Calculated properties

1. PdSbI in Pca21, No. 29: r2SCAN+rVV10 density of states within about 0.4 eV of the Fermi energy 0.502 states/eV per atom
2. Al3Ni2 in R-3m, No. 166, +3% (11-20) biaxial strain: EAM (force field) mean atomic volume 14.9 Å3/atom
3. Zr2Fe in I4/mcm, +1% uniaxial strain along [100]: r2SCAN meta-GGA density of states within about 0.2 eV of the Fermi energy 0.880 states/eV per atom, strain-induced change in total energy 0.439 meV per atom, uniaxial stress (+ tensile, − compressive) 0.718 GPa
4. Hf2RuNiSi2 in R-3m, No. 166, external pressure of 3 GPa: DFT-LDA relative volume change -1.820 %